First-principles data

According to SevenNet-l3i5 (machine-learned potential), Al5NiRu5Nb (space group I-4m2) has a lowest optical phonon frequency at Γ (imaginary shown as negative) of 94.67 cm^-1.

According to PET-OMat-S+D3(BJ) (machine-learned potential), BGa3Al3Sb7 (space group R3m) has a lowest optical phonon frequency at Γ (imaginary shown as negative) of 26.69 cm^-1.

According to PET-MAD-S 1.6 (machine-learned potential), InGa6As5Bi2 (space group Imm2) has a lowest optical phonon frequency at Γ (imaginary shown as negative) of 30.39 cm^-1.

According to DFT (PBEsol), Zn2TlKP2 (space group P-3m1) has a lowest optical phonon frequency at Γ (imaginary shown as negative) of 42.52 cm^-1.

At the PET-OMat-S (machine-learned potential) level, ZrLaP2 (space group R-3m) shows a lowest optical phonon frequency at Γ (imaginary shown as negative) of 117.4 cm^-1.

According to MACE-MPA-0 (machine-learned potential), Ag5Hf (space group P4/mmm) has a lowest optical phonon frequency at Γ (imaginary shown as negative) of 53.33 cm^-1.

At the SevenNet-0 (machine-learned potential) level, Sr2CdH6 (space group P-3m1) shows a lowest optical phonon frequency at Γ (imaginary shown as negative) of 60.07 cm^-1.

According to MEAM (force field), CoFe6 (space group R-3m) has a lowest optical phonon frequency at Γ (imaginary shown as negative) of 138.0 cm^-1.

According to PET-OMat-S (machine-learned potential), CuMn2C (space group R-3m) has a lowest optical phonon frequency at Γ (imaginary shown as negative) of 105.5 cm^-1.

At the EAM (force field) level, Pd2Pt7 (space group P-31m) shows a lowest optical phonon frequency at Γ (imaginary shown as negative) of 64.51 cm^-1.

At the DFT (PBEsol) level, In4Ga2AsSb5 (space group Pmm2) shows a lowest optical phonon frequency at Γ (imaginary shown as negative) of 32.61 cm^-1.

At the DFT (PBEsol) level, Cs2SnClBr5 (space group I4mm) shows a lowest optical phonon frequency at Γ (imaginary shown as negative) of 28.86 cm^-1.

At the SevenNet-0 (machine-learned potential) level, Au2La3Si4 (space group C2/m) shows a lowest optical phonon frequency at Γ (imaginary shown as negative) of 54.47 cm^-1.

According to DFT (PBEsol), ZrGe2Si3N8 (space group Cc) has a lowest optical phonon frequency at Γ (imaginary shown as negative) of 105.6 cm^-1, an average ε_∞ of 5.156 and an isotropically averaged refractive index n(λ → ∞) of 2.271.

According to DFT (PBEsol), FeMn2Si2 (space group Immm) has a lowest optical phonon frequency at Γ (imaginary shown as negative) of 79.07 cm^-1.

At the DFT (PBEsol) level, Bi3SnGaZn (space group Imm2) shows a lowest optical phonon frequency at Γ (imaginary shown as negative) of 23.36 cm^-1.